First-principles data

Within HSE06 on r²SCAN geometries, an O atom (bonded to 2 In and 1 Ga; 2.65 Å from the defect) at interstitial H (charge -1; as a hydroxyl; nearest metals Zn at 2.4 Å, Ga at 2.4 Å, Ga at 2.5 Å, In at 2.7 Å and Zn at 2.7 Å) in a-InGaZnO4 model prepared by cooling at 270 K/ps (remark: such values missed their lab check; a learned potential made the glass; the structure isn't a minimum in HSE06; it may ionize in a larger cell; metals trap two of the electrons, and in HSE06 such forms are almost never as stable as charge +1) is found to have a C_Q(¹⁷O) of 4.10 MHz.